First-principles data

4H-SiC(0001) with 1 ML of H (one atop each surface Si), reaction Si-H* + SiMe3(NMe2) → Si-SiMe3* + HNMe2 (SiMe3(NMe2) = (dimethylamino)trimethylsilane), 0.98 nm² surface unit cell, gas-phase pressure of 10 Pa by transition-state theory on optB88-vdW//r²SCAN+rVV10 (remark: not checked against measurements; on the hexagonally stacked one of this polytype's two terraces) => log10 of the first-order rate constant for desorption of the gaseous product in s⁻¹ at 250 °C 12.7
gaseous Ni(CO)2(PMe3), name: dicarbonyl(trimethylphosphine)nickel by binary-encounter-Bethe (BEB) theory on Hartree-Fock orbitals with an ωB97M-V threshold (remark: not checked against measurements; its ionization threshold is unsure; Hartree-Fock's electronic state may differ from DFT's) => total electron ionization (EI) cross-section maximum 19.5 Å², electron kinetic energy at the ionisation cross-section peak (E_peak) 90 eV
single Ru atom on suspended 1H-MoS2 monolayer with a nearest opposite-face pair of S vacancies at 6% biaxial tension by rev-vdW-DF2 on r²SCAN+rVV10 geometries (remark: not checked against measurements; assumes that the spin changes freely; leaving the opening costs more) => activation energy for penetration of the sheet from the site where it lands 0.51 eV, barrier to cross the sheet from its most stable binding site 0.69 eV
wurtzite Al0.75Sc0.25N with 8.33% La on the cation sublattice, (0001) film, -3% biaxial strain, one Al32Sc12La4N48 SQS, lowest-barrier unconstrained switching path found, 48 f.u. by r²SCAN+rVV10 (remark: not checked against measurements) => activation barrier for ferroelectric switching 58.7 meV per formula unit